{"compound": "hexagonal K₃Sb", "system": "(0001) face, 21.4 Å film", "measured": "K3Sb (phase not stated): ionisation energy = 2.6 eV (film, photoelectric threshold energy, photoemission threshold)", "method": "GGA-PBEsol", "ionization energy [eV]": 2.38}
{"compound": "orthorhombic MoCr₂Si₆", "space_group": "C222", "system": "vanadium at the molybdenum position, 1 in 4", "method": "vdW-DF-cx", "remark": "doubtful: it includes the strain energy of another functional's geometry", "substitution energy [eV]": -0.26}